Calculated properties

Formula & System & Theory & Remark & log10 of the net rate per site in s⁻¹ at 150 °C, for this reaction in the absence of competing ones & log10 of the net rate per site in s⁻¹ at 250 °C, for this reaction in the absence of competing ones & log10 of the net rate per site in s⁻¹ at 350 °C, for this reaction in the absence of competing ones \\
\hline
amorphous SiO2 surface bearing 4.1 OH groups per nm² & reaction O-H* + Hf(NMe2)4 → O-Hf(NMe2)3* + HNMe2 (Hf(NMe2)4 = tetrakis(dimethylamido)hafnium) at a full inhibitor layer of butyltrihydroxysilane (bound by Si(nBu)(OH)3 + H* → SiC4H11O2* + H2O; 2.8 per nm²), 1.45 nm² supercell, gas pressure 10 Pa & transition-state theory on ωB97M-V//r²SCAN+rVV10 & not checked against measurements; an unconfirmed saddle; one patch of a glass that a learned potential made; the separated products may be too high; the slab has a lower form; with estimated vibrations & -0.6 & -1.5 & -2.1 \\